Rb4Cu3AuO8 (Cm) by DFT (PBEsol) (remark: doubtful: it relaxed to a cell whose proportions differ from the given one's by over 8%) -> ΔE_mix vs. Cmcm RbCuO2 and Cmcm RbAuO2 4.457 meV per atom, mh* (harmonic average over directions) 2.289 m0
Rb4CuAu3O8 (Cm) by DFT (r2SCAN) -> ΔE_mix vs. Cmcm RbCuO2 and Cmcm RbAuO2 5.646 meV per atom